Computed values

Q: What does optB88-vdW//rev-vdW-DF2 give for scission of ScI* into Sc* and I* on an Al3Sc(111) surface exposing both Al and Sc (remark: the same calculation in rev-vdW-DF2 missed its lab check; no saddle was found on the path)?
A: The peak energy of the proposed reaction pathway with respect to the adsorbed reactant is 0.90 eV.

Q: What does optB88-vdW//rev-vdW-DF2 give for *CH3CH → *CH2CH + *H on the Co/Si-terminated CoSi2(110) facet (remark: not checked against measurements)?
A: The reaction energy relative to isolated adsorbed species, without coadsorbate interactions is 0.31 eV.